ZnMnSnF6 in No. 163
functional: r²SCAN+U and HSE06
static dielectric constant ε0: 30.5

Ba7Mn(BO3)6 in R-3
functional: r²SCAN+U and HSE06
centre of the most intense infrared absorption band: 1111 cm^-1
intensity of the strongest infrared line: 7663 km/mol
combined IR intensity of all vibrational modes: 27077 km/mol
maximum polar LO phonon wavenumber: 1336 cm^-1

RbNa2BO3 in No. 59
functional: r2SCAN
remark: without LO-TO splitting
highest Γ-point phonon frequency: 1251 cm^-1

Cu2Ga2TeSe3 in No. 5, temp. 300 K
functional: r2SCAN
intragrain lattice thermal conductivity along a for a grain size of 100 nm: 3.1 W/(m·K)
b-axis lattice thermal conductivity of a single 100 nm grain: 3.0 W/(m·K)
phonon thermal conductivity in the c direction inside one 100 nm grain: 3.1 W/(m·K)

Ba2GeSe2S2 in No. 11, holes
functional: r²SCAN+SOC
maximum power factor per unit relaxation time (PF/τ) at 300 K: 5.6 ×10¹⁰ W/(m K² s)
maximum power factor per unit relaxation time (PF/τ) at 600 K: 12 ×10¹⁰ W/(m K² s)
maximum power factor per unit relaxation time (PF/τ) at 900 K: 17 ×10¹⁰ W/(m K² s)

BaCaGa4O8 in No. 44
functional: r2SCAN
mean on-site force constant Φii of Ba: 79 N/m
mean on-site force constant Φii of Ca: 114 N/m
mean on-site force constant Φii of Ga: 387 N/m
mean on-site force constant Φii of O: 231 N/m

CsSb(PO4)2 in No. 147
functional: r2SCAN
Fröhlich polaron constant α of conduction electrons: 4.72
polaron binding energy for electrons: 218 meV
polaron effective mass m*p (electron): 3.7 m_0
hole Fröhlich coupling constant: 8.21
mean energy of the longitudinal polar phonons: 44 meV

Nd2MgSnO6 in No. 14
functional: r2SCAN
Fröhlich polaron constant α of conduction electrons: 1.92
polaron binding energy for electrons: 127 meV
polaron effective mass m*p (electron): 0.72 m_0
mean energy of the longitudinal polar phonons: 65 meV

LaY3Sc4O12 in No. 6
functional: r2SCAN
rms atomic displacement of lanthanum per Cartesian direction at 0 K: 0.033 Å
rms atomic displacement of yttrium per Cartesian direction at 0 K: 0.038 Å
rms atomic displacement of scandium per Cartesian direction at 0 K: 0.039 Å
rms atomic displacement of oxygen per Cartesian direction at 0 K: 0.057 Å

Sr3In2As4 in No. 15
functional: r²SCAN+rVV10
mean on-site force constant Φii of Sr: 62 N/m
mean on-site force constant Φii of In: 122 N/m
mean on-site force constant Φii of As: 104 N/m

FeGe2 in I4/mcm, at 600 K
functional: r2SCAN
remark: metallic, and in good metals electrons carry most of the heat; by PBEsol, their part is 16 W/(m K) at 300 K; the lattice part leaves out scattering by electrons, so may be too high
κL,a: 3.8 W/(m·K)
b-direction phonon thermal conductivity kph: 3.8 W/(m·K)
lattice thermal conductivity κl in the c direction: 4.3 W/(m·K)

L10 NiZn
functional: r2SCAN
ħω_p,a: 5.5 eV
plasma energy along the c axis: 8.0 eV

Y3BiS6 in No. 148
functional: r²SCAN+rVV10
mean on-site force constant Φii of Y: 129 N/m
mean on-site force constant Φii of Bi: 128 N/m
mean on-site force constant Φii of S: 103 N/m

chalcopyrite AgGaSe2
functional: r2SCAN
average phonon frequency of the Ag atoms: 72 cm^-1
average phonon frequency of the Ga atoms: 172 cm^-1
average phonon frequency of the Se atoms: 153 cm^-1

Cu2SnO3 in No. 44, holes
functional: r²SCAN+SOC
remark: The undoped crystal's own electrons and holes change the coefficient by 10 μV/K or more up to 10²¹ per cm³ at 300 K, up to 10²¹ at 600 K and up to 10²¹ at 900 K, and the second set's often at heavier doping and lower temperature too. Those values, of which some even have their sign reversed, hang on the overlap, and on giving electrons and holes the same relaxation time. r2SCAN can close a real gap. HSE06 gives these bands no gap
absolute Seebeck coefficient S(T = 300 K) at doping level N = 1e+18 cm⁻³: -14 μV/K
absolute Seebeck coefficient S(T = 300 K) at doping level N = 1e+19 cm⁻³: -13 μV/K
absolute Seebeck coefficient S(T = 300 K) at doping level N = 1e+20 cm⁻³: -6 μV/K
absolute Seebeck coefficient S(T = 300 K) at doping level N = 1e+21 cm⁻³: 48 μV/K

Sr6SeS5 in No. 12
functional: r²SCAN+rVV10
atomic volume: 27.7 Å³/atom

β-GaSe in No. 194
functional: r²SCAN and r²SCAN+rVV10
maximum polar LO phonon wavenumber: 252 cm^-1

Zn2AuGaTe4 in No. 121
functional: r²SCAN+rVV10 and r²SCAN
elastic stiffness C11: 75.0 GPa
elastic stiffness C12: 45.4 GPa
elastic stiffness C13: 45.2 GPa
elastic stiffness C33: 72.7 GPa
elastic stiffness C44: 31.0 GPa
elastic stiffness C66: 32.2 GPa

CaGa2TeO6 in No. 15, holes
functional: r²SCAN+SOC
maximum power factor per unit relaxation time (PF/τ) at 300 K: 18 ×10¹⁰ W/(m K² s)
maximum power factor per unit relaxation time (PF/τ) at 600 K: 22 ×10¹⁰ W/(m K² s)
maximum power factor per unit relaxation time (PF/τ) at 900 K: 21 ×10¹⁰ W/(m K² s)

Ca2HfO4 in No. 61
functional: r2SCAN
remark: without LO-TO splitting
highest Γ-point phonon frequency: 758 cm^-1

MgTiN2 in No. 166
functional: r²SCAN+SOC
remark: The undoped crystal's own electrons and holes change the coefficient by 10 μV/K or more up to 10¹⁸ per cm³ at 600 K and up to 10¹⁹ at 900 K, and the second set's often at heavier doping and lower temperature too. Those values hang on the gap, and on giving electrons and holes the same relaxation time. r2SCAN usually makes a gap too narrow. HSE06 gives these bands a gap of 1.27 eV
carrier concentration n = p in the undoped material at 300 K: 1.3e+14 per cm³
carrier concentration n = p in the undoped material at 600 K: 1.9e+17 per cm³
carrier concentration n = p in the undoped material at 900 K: 3.1e+18 per cm³

BaAl4O7 in No. 31
functional: r2SCAN
maximum Pockels coefficient r_max: 2.57 pm/V
largest EO figure of merit n³r: 12.1 pm/V
maximum electro-optic figure of merit n³r/ε (ε along the field): 1.19 pm/V

BaRhCuZn in No. 160
functional: r2SCAN
ρa(300 K): 16 μΩ·cm
electrical resistivity along the c axis at 300 K: 62 μΩ·cm

Y3CrO6 in R-3
functional: r²SCAN+U and HSE06
centre of the most intense infrared absorption band: 447 cm^-1
intensity of the strongest infrared line: 1617 km/mol
combined IR intensity of all vibrational modes: 8364 km/mol
maximum polar LO phonon wavenumber: 667 cm^-1